FeW5 (No. 123); GGA-PBEsol; mean density of states in a window of roughly ±0.2 eV centred on EF 0.599 states/eV per atom; spin polarization near the Fermi level 7.86 %; VRH shear modulus G 129.3 GPa; Hill Young's modulus EH 339.3 GPa; stiffness matrix element C11 485.1 GPa; stiffness matrix element C12 212.5 GPa